{"compound": "Ta2WCN2", "space_group": "Pm", "system": "+3.6% uniaxial strain along [001], other dimensions held", "method": "DFT (PBEsol)", "electronic density of states near the Fermi level (within about 0.2 eV) [states/eV per atom]": 0.156}
{"compound": "TiTaC2", "space_group": "R-3m", "method": "DFT (r2SCAN)", "electronic density of states near the Fermi level (within about 0.2 eV) [states/eV per atom]": 0.289, "⟨v_F⟩ [10⁵ m/s]": 7.035}
{"compound": "IrRhCo2", "space_group": "Cm", "system": "-1% uniaxial strain along [010]", "method": "optB88-vdW", "electronic density of states near the Fermi level (within about 0.2 eV) [states/eV per atom]": 1.461, "⟨v_F⟩ [10⁵ m/s]": 3.121, "spin polarization near the Fermi level [%]": -2.07, "largest atomic spin magnetic moment [μB]": 1.012}
{"compound": "calcite-type VBO3", "system": "+1% biaxial strain in the (0001) plane", "method": "DFT (PBE)", "electronic density of states near the Fermi level (within about 0.2 eV) [states/eV per atom]": 0.443, "spin polarization near the Fermi level [%]": 100, "largest atomic spin magnetic moment [μB]": 1.607, "total energy per atom referenced to zero strain [meV per atom]": 2.218, "average in-plane normal stress (+ tensile, − compressive) [GPa]": 3.936}
{"compound": "La", "space_group": "Im-3m", "method": "DFT (r2SCAN)", "electronic density of states near the Fermi level (within about 0.2 eV) [states/eV per atom]": 2.738, "⟨v_F⟩ [10⁵ m/s]": 2.953}
{"compound": "Hg2AsCl", "space_group": "R3m", "method": "PW91", "electronic density of states near the Fermi level (within about 0.2 eV) [states/eV per atom]": 0.134}
{"compound": "L12 NiAu3", "space_group": "Pm-3m", "system": "+3% uniaxial strain along [110]", "method": "DFT (PBEsol)", "remark": "doubtful", "electronic density of states near the Fermi level (within about 0.2 eV) [states/eV per atom]": 0.615, "⟨v_F⟩ [10⁵ m/s]": 5.053}
{"compound": "YMoSe3", "space_group": "P3m1", "system": "+1.2% biaxial strain in the (0001) plane", "method": "DFT (r2SCAN)", "electronic density of states near the Fermi level (within about 0.2 eV) [states/eV per atom]": 0.418, "spin polarization near the Fermi level [%]": -28.73, "largest atomic spin magnetic moment [μB]": 1.770}
{"compound": "HfNb4N5", "space_group": "I4/m", "system": "+4.5% shear strain between [001] and [100]", "method": "DFT (PBE)", "electronic density of states near the Fermi level (within about 0.2 eV) [states/eV per atom]": 0.322, "total energy per atom referenced to zero strain [meV per atom]": 6.665, "shear stress τ [GPa]": 4.315}
{"compound": "ordered Ta0.4Nb0.6P", "space_group": "Immm", "method": "PW91", "electronic density of states near the Fermi level (within about 0.2 eV) [states/eV per atom]": 0.656}
{"compound": "Ge", "space_group": "P6_3/mmc", "method": "DFT (PBE)", "electronic density of states near the Fermi level (within about 0.2 eV) [states/eV per atom]": 0.454}
{"compound": "Hf2ZrNbN4", "space_group": "P3m1", "system": "at 5 GPa", "method": "DFT (PBE)", "electronic density of states near the Fermi level (within about 0.2 eV) [states/eV per atom]": 0.471}